Simulation summary

The Ru 3d core level of B20 RuGe (space group P213) (reference: ruthenium, in space group 194) was studied in r²SCAN, where its VBM-referenced binding energy (BE) equals 279.68 eV, its XPS binding energy shift equals -0.32 eV, its initial-state CLS equals -0.55 eV and its screening correction to the initial-state core-level shift equals 0.23 eV.